First-principles data

Compound & Symmetry & System & Theory & Remark & Result \\
\hline
baddeleyite (ZrO$_{2}$) & - & interstitial oxygen complexed with silicon incorporated on the zirconium sublattice, charge 0, at a 3-fold site of O, C1 symmetry, local vibrational mode: the highest of 2, mainly a stretch of O-O & r²SCAN & the structure may be metastable in r2SCAN & fraction of the mode's kinetic energy localized on the defect's O atom 0.53; fraction of the mode's kinetic energy on one O atom 1.45 Å from the defect O atom 0.39; mode kinetic energy fraction on O at 1.66 Å from the defect's Si 0.05 \\
4H-SiC & - & interstitial nitrogen atom complexed with interstitial carbon, 4H polytype, charge +1, Cs symmetry, local vibrational mode: the 4th highest of 5, mainly a stretch of Si-C & r²SCAN & may lie within the host's longitudinal optical band & squared amplitude of the mode's normalized mass-weighted eigenvector on one C atom 1.42 Å from the defect's C 0.34; fraction of the mode's kinetic energy localized on the defect's C atom 0.17; kinetic energy fraction of the mode localized on a Si neighbor at 1.71 Å from the defect C 0.16; squared amplitude of the mode's normalized mass-weighted eigenvector on one C atom 1.34 Å from the defect's C 0.08 \\
α-quartz SiO$_{2}$ & - & missing silicon atom complexed with carbon incorporated on the silicon sublattice, charge -4, C1 symmetry, local vibrational mode: the 2nd highest of 2 & r²SCAN & the structure may be metastable in r2SCAN; may lie within the host's longitudinal optical band & fraction of the mode's kinetic energy localized on the defect's C atom 0.48; mode kinetic energy fraction on O at 1.33 Å from the defect's C 0.20; mode kinetic energy fraction on O at 1.35 Å from the defect's C 0.04; angle between the c axis and the displacement of the defect C atom 78 deg \\
diamond cubic Si & - & interstitial nitrogen atom complexed with an interstitial carbon atom, charge 0, Cs symmetry, local vibrational mode: the 6th highest of 6, mostly of atoms other than the defect's N and C & r²SCAN & - & fraction of the mode's kinetic energy localized on the defect's C atom 0.02; fraction of the mode's kinetic energy localized on the defect's N atom 0.02 \\
beta-Si$_{3}$N$_{4}$ & - & germanium incorporated on the silicon sublattice complexed with carbon incorporated on the silicon sublattice, charge 0, Cs symmetry, local vibrational mode: the 3rd highest of 4, in a phonon gap & r²SCAN & may lie within the host's longitudinal optical band & fraction of the mode's kinetic energy localized on the defect's C atom 0.28; proportion of the vibrational mode's kinetic energy carried by an N neighbour 1.54 Å away from the C of the defect (greater share of 2 such neighbours) 0.17; mode kinetic energy fraction on N at 1.54 Å from the defect C atom (lower value of 2 such neighbors) 0.15; mode kinetic energy fraction on N at 1.56 Å from the defect's C 0.10; mode kinetic energy fraction on N at 1.50 Å from the defect's C 0.04; fraction of the mode's kinetic energy on a nearby Si atom 0.03 \\
monoclinic HfO2 & P21/c & interstitial C, charge +4, C1 symmetry, local vibrational mode: the highest of 4 & r²SCAN & the structure may be metastable in r2SCAN & fraction of the mode's kinetic energy localized on the defect's C atom 0.80; proportion of the vibrational mode's kinetic energy carried by an O neighbour 1.39 Å away from the C of the defect (greater share of 2 such neighbours) 0.10; mode kinetic energy fraction on O at 1.39 Å from the defect C atom (lower value of 2 such neighbors) 0.03; mode kinetic energy fraction on O at 1.40 Å from the defect's C 0.03; mode kinetic energy fraction on O at 1.43 Å from the defect's C 0.02 \\
wurtzite GaN & P6$_{3}$mc, hexagonal & interstitial hydrogen atom complexed with aluminum incorporated on the gallium sublattice, charge +1, Cs symmetry, local vibrational mode: the 2nd highest of 6 & r²SCAN & may lie within the host's longitudinal optical band & fraction of the mode's kinetic energy on a nearby N atom 0.35; mode kinetic energy fraction on N at 1.01 Å from the defect's H 0.11; fraction of the mode's kinetic energy localized on the defect's Al atom 0.07; proportion of the vibrational mode's kinetic energy carried by an N neighbour 1.88 Å away from the Al of the defect (greater share of 2 such neighbours) 0.05; fraction of the mode's kinetic energy localized on the defect's H atom 0.04; mode kinetic energy fraction on N at 1.88 Å from the defect Al atom (lower value of 2 such neighbors) 0.02 \\
HfZrO$_{4}$ & Pc, monoclinic & interstitial hydrogen atom complexed with yttrium incorporated on the hafnium sublattice, polar orthorhombic phase, Hf and Zr in alternate (001) planes, charge 0, C1 symmetry, local vibrational mode: the highest of 2, mainly a stretch of O-H & r²SCAN & - & fraction of the mode's kinetic energy localized on the defect's H atom 0.94; mode kinetic energy fraction on O at 0.97 Å from the defect's H 0.06 \\
beta-Ga2O3 & C2/m & Si on Ga's site, charge +1, at a 4-fold site of Ga, Cs symmetry, local vibrational mode: the 2nd highest of 4 & r²SCAN & - & fraction of the mode's kinetic energy localized on the defect's Si atom 0.40; proportion of the vibrational mode's kinetic energy carried by an O neighbour 1.65 Å away from the Si of the defect (greater share of 2 such neighbours) 0.28; mode kinetic energy fraction on O at 1.65 Å from the defect Si atom (lower value of 2 such neighbors) 0.25 \\